When Ni2HfSi2 (I4/mmm) is calculated with r2SCAN, the cell volume per atom is 13.3 Å^3/atom.